Computed values

[DFT (LDA)] spinel zinc gallium oxide, -0.8% [001] uniaxial strain (remark: doubtful): reciprocal of the direction-averaged inverse hole effective mass = 1.617 m0